- alpha-Al2O3 (space group R-3c), Os on Al's site, charge +3, spin 1, about C1 symmetry, nucleus: Al with 6 O at 1.78 to 2.17 Å, 2.92 Å from the atom with the most spin: HSE (remark: the isotropic part lacks core polarization) ²⁷Al principal hyperfine constant A_ii (smallest in magnitude) 4.86 MHz, ²⁷Al principal hyperfine constant A_ii (middle in magnitude) 5.06 MHz, aluminum-27 A-tensor principal value with the largest magnitude 8.31 MHz